Relaxed structures from a DFT study of cleavage through a sheet of interstitial H in the (0001) plane of SiC (P63mc); 4H polytype, 6.1 H per nm² or 1 per 2 primitive cells of the plane, neutral cell, cut between atomic planes 1.89 Å apart, with Si outermost on one side and C on the other

They can include metastable forms, forms that only their symmetry keeps from distorting, and reference structures, such as a clean host or a free molecule. Many lattices were held, and may come from another functional. Learned potentials proposed many of the starting structures, and made any amorphous part.

A slab (16 C, 1 H and 16 Si atoms, net moment 3 μB), relaxed in r2SCAN with the first 8 atoms held:
33
Lattice="3.0765 0 0 0 5.3286 0 0 0 30.8" pbc="T T F"
C 3.076 0 13.798
C 1.538 2.664 13.798
Si 1.538 0.888 14.429
Si 3.076 3.552 14.429
C 1.538 0.888 16.323
C 3.076 3.552 16.323
Si 3.076 0 16.947
Si 1.538 2.664 16.947
C 1.538 0.889 6.406
C 3.076 3.553 6.406
Si 3.076 0.001 6.829
Si 1.538 2.665 6.829
C 3.076 0 8.773
C 1.538 2.665 8.773
Si 3.076 1.777 9.387
Si 1.538 4.441 9.388
C 3.076 1.776 11.288
C 1.538 4.441 11.288
Si 3.076 0 11.909
Si 1.538 2.664 11.909
C 3.076 0.001 18.835
C 1.538 2.663 18.836
Si 3.076 1.776 19.469
Si 1.538 4.44 19.464
C 3.076 1.775 21.366
C 1.538 4.44 21.357
Si 1.538 2.664 21.988
Si 3.076 5.327 21.981
C 1.538 2.67 23.88
C 3.076 5.318 23.875
Si 1.538 0.887 24.468
Si 3.076 3.549 24.508
H 3.076 3.553 25.994

A slab (16 C, 1 H and 16 Si atoms, net moment 3 μB), relaxed in r2SCAN with the first 8 atoms held:
33
Lattice="3.0765 0 0 0 5.3286 0 0 0 30.8" pbc="T T F"
C 3.075 0 13.798
C 1.537 2.664 13.798
Si 1.537 0.888 14.429
Si 3.075 3.552 14.429
C 1.537 0.888 16.323
C 3.075 3.552 16.323
Si 3.075 0 16.947
Si 1.537 2.664 16.947
H 1.537 0.888 5.166
C 1.537 0.888 6.265
C 3.075 3.556 6.43
Si 3.075 0.013 6.858
Si 1.537 2.656 6.853
C 3.075 0.007 8.761
C 1.537 2.66 8.773
Si 3.075 1.777 9.396
Si 1.537 4.442 9.386
C 3.075 1.777 11.291
C 1.537 4.442 11.284
Si 3.075 0 11.909
Si 1.537 2.666 11.91
C 1.537 2.663 18.836
C 3.075 5.327 18.835
Si 3.075 1.775 19.467
Si 1.537 4.439 19.467
C 3.075 1.774 21.362
C 1.537 4.439 21.361
Si 1.537 2.663 21.984
Si 3.075 5.326 21.984
C 1.537 2.662 23.879
C 3.075 5.326 23.879
Si 1.537 0.886 24.493
Si 3.075 3.55 24.494

A periodic cell of the crystal with a sheet of the guest (16 C, 1 H and 16 Si atoms), relaxed in r2SCAN with its height free:
33
Lattice="3.0765 0 0 0 5.3286 0 0 0 20.2938" pbc="T T T"
H 1.516 5.137 0.255
C 1.516 0.697 1.018
C 3.055 3.429 0.972
Si 1.516 2.578 1.634
Si 3.055 5.178 1.755
C 1.516 2.614 3.536
C 3.055 5.279 3.595
Si 3.055 1.74 4.191
Si 1.516 4.388 4.21
C 3.055 1.77 6.085
C 1.516 4.429 6.097
Si 1.516 2.658 6.72
Si 3.055 5.325 6.718
C 3.055 0.02 8.604
C 1.516 2.682 8.605
Si 1.516 0.912 9.238
Si 3.055 3.577 9.237
C 1.516 0.938 11.131
C 3.055 3.603 11.13
Si 3.055 0.054 11.755
Si 1.516 2.718 11.755
C 3.055 0.078 13.643
C 1.516 2.742 13.644
Si 3.055 1.858 14.275
Si 1.516 4.525 14.272
C 3.055 1.881 16.172
C 1.516 4.548 16.169
Si 3.055 0.103 16.794
Si 1.516 2.775 16.787
C 3.055 0.112 18.699
C 1.516 2.8 18.681
Si 1.516 1.03 19.231
Si 3.055 3.645 19.355

A periodic cell of the crystal with a sheet of the guest (16 C, 1 H and 16 Si atoms), relaxed in r2SCAN with its height free:
33
Lattice="3.0765 0 0 0 5.3286 0 0 0 20.2103" pbc="T T T"
C 1.516 0.922 0.974
C 3.054 3.58 0.977
Si 3.054 0.032 1.595
Si 1.516 2.692 1.601
C 3.054 0.028 3.486
C 1.516 2.693 3.489
Si 3.054 1.804 4.117
Si 1.516 4.468 4.117
C 3.054 1.8 6.012
C 1.516 4.465 6.012
Si 3.054 0.024 6.635
Si 1.516 2.687 6.635
C 3.054 0.02 8.523
C 1.516 2.684 8.524
Si 1.516 0.906 9.155
Si 3.054 3.572 9.153
C 3.054 3.569 11.047
C 1.516 0.902 11.05
Si 3.054 0.014 11.677
Si 1.516 2.679 11.668
C 3.054 0.011 13.568
C 1.516 2.677 13.553
Si 3.054 1.791 14.185
Si 1.516 4.448 14.202
C 3.054 1.821 16.073
C 1.516 4.436 16.089
Si 3.054 0.027 16.744
Si 1.516 2.677 16.741
H 1.516 0.895 17.394
C 3.054 0.007 18.681
C 1.516 2.708 18.654
Si 1.516 0.917 19.281
Si 3.054 3.574 19.293

A periodic cell of the crystal with a sheet of the guest (16 C, 1 H and 16 Si atoms, net moment 0.9 μB), relaxed in r2SCAN with its height free:
33
Lattice="3.0765 0 0 0 5.3286 0 0 0 20.2147" pbc="T T T"
C 1.538 0.879 0.989
C 0 3.556 0.973
Si 1.538 2.667 1.609
Si 0 5.321 1.613
C 1.538 2.665 3.497
C 0 5.327 3.501
Si 0 1.776 4.129
Si 1.538 4.439 4.133
C 0 1.776 6.023
C 1.538 4.44 6.025
Si 0 0 6.65
Si 1.538 2.664 6.649
C 0 0 8.536
C 1.538 2.664 8.536
Si 1.538 0.888 9.169
Si 0 3.553 9.169
C 1.538 0.89 11.061
C 0 3.553 11.062
Si 0 0.001 11.685
Si 1.538 2.665 11.688
C 0 0.002 13.572
C 1.538 2.666 13.575
Si 0 1.776 14.207
Si 1.538 4.444 14.205
C 0 1.775 16.101
C 1.538 4.445 16.097
Si 1.538 2.67 16.716
Si 0 5.326 16.732
C 1.538 2.687 18.593
C 0 5.309 18.618
Si 1.538 0.901 19.27
Si 0 3.54 19.264
H 0 1.768 19.945

A periodic cell of the crystal with a sheet of the guest (16 C, 1 H and 16 Si atoms, net moment 0.9 μB), relaxed in r2SCAN with its height free:
33
Lattice="3.0765 0 0 0 5.3286 0 0 0 20.2048" pbc="T T T"
C 1.516 0.909 0.973
C 3.054 3.57 0.975
Si 3.054 0.021 1.595
Si 1.516 2.682 1.599
C 3.054 0.02 3.485
C 1.516 2.685 3.487
Si 3.054 1.796 4.116
Si 1.516 4.461 4.116
C 3.054 1.797 6.011
C 1.516 4.461 6.01
Si 3.054 0.021 6.634
Si 1.516 2.685 6.634
C 3.054 0.021 8.522
C 1.516 2.685 8.523
Si 1.516 0.909 9.153
Si 3.054 3.574 9.152
C 1.516 0.909 11.048
C 3.054 3.575 11.046
Si 3.054 0.021 11.674
Si 1.516 2.686 11.667
C 3.054 0.023 13.565
C 1.516 2.688 13.553
Si 3.054 1.802 14.185
Si 1.516 4.461 14.197
C 3.054 1.822 16.072
C 1.516 4.446 16.087
Si 3.054 0.03 16.739
Si 1.516 2.683 16.736
H 1.516 0.899 17.384
C 1.516 2.703 18.649
C 3.054 0.004 18.668
Si 1.516 0.91 19.274
Si 3.054 3.571 19.287

A periodic cell of the crystal with a sheet of the guest (16 C, 1 H and 16 Si atoms), relaxed in r2SCAN with its height free:
33
Lattice="3.0765 0 0 0 5.3286 0 0 0 20.5223" pbc="T T T"
H 1.537 0.788 0.194
C 3.075 3.56 0.997
C 1.537 0.879 1.292
Si 1.537 2.694 1.699
Si 3.075 5.293 1.789
C 1.537 2.68 3.605
C 3.075 5.306 3.661
Si 3.075 1.777 4.245
Si 1.537 4.433 4.291
C 3.075 1.775 6.145
C 1.537 4.435 6.173
Si 1.537 2.659 6.785
Si 3.075 5.328 6.788
C 3.075 0 8.671
C 1.537 2.66 8.67
Si 1.537 0.886 9.306
Si 3.075 3.551 9.303
C 1.537 0.887 11.196
C 3.075 3.552 11.196
Si 3.075 0.001 11.825
Si 1.537 2.662 11.821
C 3.075 0.004 13.712
C 1.537 2.661 13.705
Si 1.537 4.436 14.336
Si 3.075 1.782 14.35
C 1.537 4.436 16.211
C 3.075 1.802 16.258
Si 3.075 0.005 16.841
Si 1.537 2.686 16.883
Si 1.537 0.903 18.849
C 1.537 2.737 18.844
C 3.075 5.284 18.793
Si 3.075 3.565 19.557
